DFT results

Formula; Functional; dTS(C-H), breaking bond [Å]; Forming H-O bond distance at the TS [Å]; ν_imag of the transition state (magnitude, slab frozen) [cm⁻¹]; net Bader charge of the adsorbate at the transition state [e]; Zero-point energy contribution to the forward activation barrier [eV]
reaction Ru(CH3)Cp(CO)2* + O* → Ru(cyclo[CCHCHCHCH])(CH3)(CO)2* + OH* on Ru(0001); rev-vdW-DF2; 1.37; 1.26; 1256; -1.63; -0.15